* PbTiO₂S [P4/mmm, tetragonal], external pressure of 7.5 GPa: PBE (remark: doubtful: so small a gap may close between the k-points) computed band gap 0.08 eV
* Cs₂Al₂SO₃ [R-3m, rhombohedral], -0.75% biaxial strain parallel to (0001): HSE06@PBE computed band gap 4.81 eV
* HfVSi₄ [Amm2, orthorhombic], external pressure of 20 GPa: r²SCAN computed band gap 0.00 eV
* TiMnGa₂ [Cmmm, orthorhombic]: PBE computed band gap 0.00 eV